Simulation summary

| Compound | System | Functional | Remark | Arrhenius activation energy of molecular desorption (250 °C) [eV] | Log10 of the rate constant of molecular desorption in s⁻¹ (150 °C) | Log10 of the rate constant of molecular desorption in s⁻¹ (250 °C) | Log10 of the rate constant of molecular desorption in s⁻¹ (350 °C) |
|---|---|---|---|---|---|---|---|
| amorphous HfO2 with 6.7 OH/nm² | HfCl4 adsorbed on a full inhibitor layer of trichloro(propyl)silane (bound by Si(nPr)Cl3 + H* → SiC3H7Cl2* + HCl; 2.5 per nm²), less one molecule per cell,, 1.19 nm² surface unit cell | transition-state theory on optB88-vdW//r2SCAN+rVV10 | not checked against measurements; one patch of a glass that a learned potential made; with estimated vibrations | 1.80 | -3.0 | 1.1 | 3.9 |